| crystal | case | theory | remark | log10(k_rev/s⁻¹) at 300 °C, per site at unit coverages | base-10 logarithm of the reactive sticking coefficient at 300 °C |
|---|---|---|---|---|---|
| reaction AlH2(iPr-amd)* → AlH(iPr-amd)* + H* on Al/Co-terminated CoAl(110) | iPr-amd: N,N'-diisopropylacetamidinate | harmonic transition-state theory on rev-vdW-DF2 | this method missed its lab check on barriers | 12.3 | 0.0 |